Calculated properties

Formula	System	Functional	Remark	Change in electrostatic potential from the vacuum below to the vacuum above [V]
monolayer boron phosphide on a polar monolayer of α-In2Se3-type Ga2Se3	2×2 on √3×√3 cells, rotated by 30°, the polar layer strained to fit, the polar layer's dipole away from boron phosphide, which lies on its sixfold side	optB86b-vdW	not checked against measurements	-0.907
monolayer ZrS2 on a polar monolayer of CuGaP2Se6	√3×√3 on 1×1 cells, rotated by 30°, the polar layer strained to fit, the polar layer's dipole away from ZrS2, which lies on its side without the Cu	rev-vdW-DF2	not checked against measurements	-0.450
single HfSe2 sheet placed on a single polar sheet of CuBiP2Se6	√3×√3 on 1×1 cells, rotated by 30°, the polar layer strained to fit, the polar layer's dipole towards HfSe2, which lies on its side with the Cu	HSE06-D3(BJ) on r2SCAN+rVV10 geometries	not checked against measurements	0.237
an α-In2Se3-type monolayer of In2SSe2 (S-In-Se-In-Se from the bottom)	the polar form is the one with its fourfold metal below, in the reversed form with its fourfold metal above, on the polar form's lattice	HSE06 on r2SCAN+rVV10 geometries	not checked against measurements	1.620
PtSe2/In2Te3 heterobilayer with polar α-In2Se3-type In2Te3	2×2 on √3×√3 cells, rotated by 30°, the polar layer strained to fit, the polar layer's dipole towards PtSe2, which lies on its fourfold side	rev-vdW-DF2	not checked against measurements	0.626
HfSe2/In2Te3 heterobilayer with polar α-In2Se3-type In2Te3	2×2 on √3×√3 cells, rotated by 30°, the polar layer strained to fit, the polar layer's dipole away from HfSe2, which lies on its sixfold side	rev-vdW-DF2	not checked against measurements	-0.942
an α-In2Se3-type monolayer of Ga2SeTe2 (Se-Ga-Te-Ga-Te from the bottom)	the polar form is the one with its fourfold metal below, in the reversed form with its fourfold metal above, on the polar form's lattice	DFT (PBEsol)	not checked against measurements	1.221
α-In2Se3-type monolayer of GaInSeTe2 with Te-Ga-Se-In-Te stacking from the bottom	the polar form is the one with its fourfold metal below, in the reversed form with its fourfold metal above, on the polar form's lattice	r2SCAN meta-GGA	not checked against measurements; the reversed form is unstable	0.821